We ran DFT-r2SCAN on Al2InP3 (C2/m, #12) (remark: doubtful) and found that its mh* (harmonic average over directions) is 0.361 m_0.